{"compound": "NaF2", "system": "2D sheet", "method": "PBE+U", "remark": "doubtful", "density of states within about 0.4 eV of the Fermi level [states/eV per atom]": 0.210}
{"compound": "WTi", "space_group": "P21/m", "system": "on the lattice of WMo", "method": "PBE", "density of states within about 0.2 eV of the Fermi level [states/eV per atom]": 1.178, "mean Fermi velocity [10⁵ m/s]": 3.420}